* Ti$_{3}$Se$_{4}$ in C2/m, +2.4% shear strain between [010] and [001]: PET-OMat-S (machine-learned potential) strain energy 1.448 meV atom⁻¹, tangential stress 0.952 GPa
* Cd$_{5}$ZnSSe$_{5}$ in P3m1, -3% biaxial strain in the (0001) plane, other dimensions held: SevenNet-0 (machine-learned potential) strain energy 16.72 meV atom⁻¹, avg. in-plane stress (+ = tension) -3.292 GPa
* hcp Ni in P6$_{3}$/mmc, -3% biaxial strain in the (10-10) plane: MACE-MPA-0 (machine-learned potential) strain energy 22.53 meV atom⁻¹, avg. in-plane stress (+ = tension) -11.49 GPa
* θ-TaN in P-6m2, -2.4% biaxial strain in the (10-10) plane: MACE-MPA-0 (machine-learned potential) strain energy 31.04 meV atom⁻¹, avg. in-plane stress (+ = tension) -20.08 GPa
* SrLu$_{2}$HfO$_{6}$ in R$\bar{3}$, +2% biaxial strain in the (0001) plane: PET-OMat-S (machine-learned potential) strain energy 11.16 meV atom⁻¹, avg. in-plane stress (+ = tension) 5.671 GPa
* Mg$_{4}$La$_{2}$AuAg in Amm2, +1.2% biaxial strain in the (010) plane: PET-MAD-S 1.6 (machine-learned potential) strain energy 1.333 meV atom⁻¹, avg. in-plane stress (+ = tension) 0.659 GPa
* Zn$_{2}$PN$_{3}$ in Cmc2$_{1}$, +1% biaxial strain in the (001) plane: DFT (PBEsol) strain energy 2.086 meV atom⁻¹, avg. in-plane stress (+ = tension) 3.811 GPa
* Mn$_{2}$Co$_{21}$B$_{6}$ in Fm$\bar{3}$m, +0.75% biaxial strain in the (001) plane: r2SCAN meta-GGA (remark: doubtful) strain energy 1.103 meV atom⁻¹, avg. in-plane stress (+ = tension) 2.442 GPa
* W$_{4}$Cr$_{9}$ in R$\bar{3}$m, -2.4% biaxial strain in the (0001) plane, other dimensions held: MACE-MPA-0 (machine-learned potential) strain energy 24.31 meV atom⁻¹, avg. in-plane stress (+ = tension) -13.43 GPa
* Co3Si in P63/mmc, +3% uniaxial strain along [0001], other dimensions held: PET-OMAD-S (machine-learned potential) strain energy 12.62 meV atom⁻¹, tension-positive uniaxial stress 13.03 GPa
* H-type La2Si2O7 in P-1, +0.8% uniaxial strain along [010]: r2SCAN meta-GGA strain energy 0.393 meV atom⁻¹, tension-positive uniaxial stress 1.176 GPa
* CdHgZn$_{6}$Te$_{8}$ in Cm, -3% uniaxial strain along [010]: PET-OMAD-S (machine-learned potential) strain energy 4.426 meV atom⁻¹, tension-positive uniaxial stress -1.623 GPa
* ScTe in P63/mmc, +2% biaxial strain in the (0001) plane: MACE-MPA-0 (machine-learned potential) strain energy 3.881 meV atom⁻¹, avg. in-plane stress (+ = tension) 1.229 GPa
* Sc$_{5}$Pt$_{4}$Li in P4/mmm, -2.4% biaxial strain in the (001) plane: r2SCAN meta-GGA (remark: doubtful) strain energy 11.97 meV atom⁻¹
* Fe$_{5}$PtPdNi in Amm2, +0.5% biaxial strain in the (001) plane: EAM (force field) strain energy 0.150 meV atom⁻¹, avg. in-plane stress (+ = tension) 0.403 GPa
* Na$_{5}$AgAs$_{2}$S$_{8}$ in Pm, +1.5% uniaxial strain along [010]: DFT (PBEsol) strain energy 0.435 meV atom⁻¹, tension-positive uniaxial stress 0.452 GPa